{"formula": "YF₂(H₂O)-OY(OH)₂(H₂O) + H₂O₂ in water, first intermediate of Y-O bond cleavage without O-O scission of H₂O₂ (cluster model of Y₂O₃)", "case": "3 further explicit waters, etchant at 1 mol/L, a path on which the metal first binds the new group; at this point: with the bond whole and a new group other than water on the metal", "xc": "B3LYP-D4/C-PCM", "Y-O bond distance (bond to the leaving group) [angstrom]": 2.268}